crystal & system & functional & remark & polarization switching barrier [meV per 10-atom cell] \\
\hline
one-layer CuLaP₂S₆ sheet adopting the CuInP₂S₆ structure & uniform polarization reversal at fixed lattice & r²SCAN+rVV10 & not checked against measurements & 229.06 \\